Compound & Symmetry & System & Functional & Remark & Result \\
\hline
strontium palladium hydride (Sr3Pd4H12) & P-6m2, #187 & He in an interstitial position (He(i)) & r2SCAN & - & interstitial helium binding energy -0.15 eV; relaxation volume of one He interstitial 1.4 Å^3; net spin moment change of the simulation cell after inserting one helium atom 0.00 μ_B \\
calcium chromium ruthenium nitride (Ca6CrRuN6) & R3, #146 & He in an interstitial position (He(i)) & r2SCAN & - & interstitial helium binding energy -0.62 eV; relaxation volume of one He interstitial 2.0 Å^3 \\
zinc hafnium nitride (ZnHfN2) & Pm, #6 & He in an interstitial position (He(i)) & r2SCAN & - & interstitial helium binding energy -1.43 eV; relaxation volume of one He interstitial 3.3 Å^3; net spin moment change of the simulation cell after inserting one helium atom 0.00 μ_B \\
Lu4Sc2Hf4C8Bi & P2/m & interstitial He & r2SCAN & - & interstitial helium binding energy -0.32 eV; relaxation volume of one He interstitial -3.1 Å^3; net spin moment change of the simulation cell after inserting one helium atom 0.00 μ_B \\
intermetallic YPd2Al3 & P6/mmm, #191 & He in an interstitial position (He(i)) & r2SCAN & in a cell of 18 atoms & interstitial helium binding energy -1.65 eV; relaxation volume of one He interstitial 5.0 Å^3 \\
barium niobium oxide (BaNb4O6) & P4/mmm, #123 & He in an interstitial position (He(i)) & r2SCAN & - & interstitial helium binding energy -1.36 eV; relaxation volume of one He interstitial 3.2 Å^3; net spin moment change of the simulation cell after inserting one helium atom 0.00 μ_B \\
C2 Hf8 K1 N8 & P2/m, #10 & He in an interstitial position (He(i)) & r2SCAN & in a cell of 38 atoms & interstitial helium binding energy -0.07 eV; relaxation volume of one He interstitial 1.4 Å^3 \\
scandium tantalum gallium carbide (Sc2TaGaC2) & P6_3/mmc, #194 & He in an interstitial position (He(i)) & r2SCAN & - & interstitial helium binding energy -1.17 eV; relaxation volume of one He interstitial 4.6 Å^3; net spin moment change of the simulation cell after inserting one helium atom 0.00 μ_B \\
cesium platinum silicide (CsPt8Si8) & C2/m, #12 & He in an interstitial position (He(i)) & r2SCAN & - & interstitial helium binding energy -0.17 eV; relaxation volume of one He interstitial 1.0 Å^3; net spin moment change of the simulation cell after inserting one helium atom 0.00 μ_B \\
Lu6Hf3N10 & C2/m & interstitial He & r2SCAN & - & interstitial helium binding energy -0.59 eV; relaxation volume of one He interstitial 1.5 Å^3; net spin moment change of the simulation cell after inserting one helium atom 0.00 μ_B \\
nickel platinum phosphide (NiPtP6) & C2/m, #12 & He in an interstitial position (He(i)) & r2SCAN & - & interstitial helium binding energy -0.10 eV; relaxation volume of one He interstitial 0.6 Å^3; net spin moment change of the simulation cell after inserting one helium atom 0.00 μ_B \\
C49 HfSi2 & Cmcm, #63 & He in an interstitial position (He(i)) & r2SCAN & - & interstitial helium binding energy -3.30 eV; relaxation volume of one He interstitial 8.3 Å^3; net spin moment change of the simulation cell after inserting one helium atom 0.00 μ_B \\